Computed values

* AlN/In0.125Al0.1875Ga0.6875N heterostructure (substrate: GaN(0001)): HSE06 with spin–orbit coupling electron barrier from the first layer into the second -1.518 eV, calculated first layer's gap 5.080 eV, calculated second layer's gap 2.942 eV
* InxGa1−xN (x = 0.125)/InxGa1−xN (x = 0.25) heterostructure (substrate: In0.3125Al0.6875N(0001)): HSE06 with spin–orbit coupling electron barrier from the first layer into the second -0.273 eV, calculated first layer's gap 2.667 eV, calculated second layer's gap 2.285 eV